DFT results

Q: What does r2SCAN give for CBTS (BaCu2SnS4) (C2)?
A: The mean atomic volume is 24 Å^3/atom.

Q: What does r2SCAN give for Mg3Ni6Si5 (Pmmn)?
A: The intraband plasma frequency is 3.61 eV, the √⟨v_F²⟩ is 3.65 ×10⁵ m/s, the interconnect figure of merit ρλ is 15.1 ×10⁻¹⁶ Ω m², the minimum unscreened plasma frequency is 2.75 eV, the plasma frequency along the direction where it is highest is 4.74 eV and the ρ × λ (best axis) is 9.35 ×10⁻¹⁶ Ω m².